Calculated properties

## the reaction SiH2SiH* → SiH2* + SiH* on Co/Si-terminated CoSi2(110)
rev-vdW-DF2 results
remark: this method missed its lab check; the barrier may be far too high, as the path may not begin at the reactant's lowest pose; no saddle, as the path falls straight to the products
energy of the proposed path's top above the adsorbed reactant: 0.75 eV

## RuHF4 + H → RuF4 + H2 reaction with all species adsorbed on Al/Ru-terminated RuAl(110)
RPBE//rev-vdW-DF2 results
remark: only an estimate, as no saddle converged
activation barrier from the separately adsorbed reactants: 1.47 eV

## HfZrO4 [Pc], Ga on Hf's site next to a vacancy of O, polar orthorhombic phase, Hf and Zr in alternate (001) planes, charge +2, spin 1/2, on the O site with 2 Hf and 1 Zr at a mean 2.11 Å, about C1 symmetry, nucleus: O with 2 Zr at 2.13 to 2.45 Å and 2 Hf at 2.18 to 2.25 Å, 2.79 Å from the atom with the most spin
DD-PBE0 on HSE06 geometries results
isotropic ¹⁷O hyperfine coupling a: -5.95 MHz
axial ¹⁷O hyperfine coupling b (A∥ = a + 2b): -5.88 MHz
quadrupole coupling eQVzz/h of ¹⁷O: -1.67 MHz
net spin on the atom (in its Voronoi cell): 0.031 electrons

## clean Ni(111), ordered monolayer of the alkyne C20H38 (R-C≡CH → RCC* + ½ H2, R = octadecyl), molecules packed at 4.81 per nm², 1 to a cell
BEEF-vdW on rev-vdW-DF2 geometries results
remark: not checked against measurements
reaction energy per molecule (from the uncoated surface and the gas, negative if favourable): -2.24 eV
work function of the uncoated surface: 5.27 eV